Computed values

| formula | case | method | remark | trap-limited defect diffusivity at 100 °C as log10(D in cm²/s), E$_{F}$ at the CBM, trapping in charge state -1 | trap-limited defect diffusivity at 200 °C as log10(D in cm²/s), E$_{F}$ at the CBM, trapping in charge state -1 | trap-limited defect diffusivity at 300 °C as log10(D in cm²/s), E$_{F}$ at the CBM, trapping in charge state -1 | trap-limited defect diffusivity at 400 °C as log10(D in cm²/s), E$_{F}$ at the CBM, trapping in charge state -1 |
|---|---|---|---|---|---|---|---|
| H interstitial in low-density amorphous InGaZnO$_{4}$ (5.53 g/cm³) | 168-atom supercell, sample 6 | HISS + transition-state theory with r2SCAN prefactors | a learned potential made the glass; the activation energy is too high, to judge by measurements | -20.6 | -16.8 | -14.4 | -12.7 |